Computed values

Task: estimate the r2SCAN+rVV10 result for the etch step (*CH2)(*O)2SiF + HF(g) → (*CH2)(*O)SiF2 + *OH (HF breaking the Si-O back bond; CH2 in place of one of the site's O neighbours) on OH-terminated SiO2(101) (α-cristobalite, single silanols, 4.9 OH nm⁻²) (simulation cell of 1.63 nm²) (remark: charges from the smooth valence density).
Answer: QTAIM charge of the reacting O atom in the transition state -1.57 e, QTAIM charge of the reacting Si atom in the transition state 3.15 e, QTAIM charge of the reacting F atom in the transition state -0.81 e and QTAIM charge of the reacting H atom in the transition state 0.69 e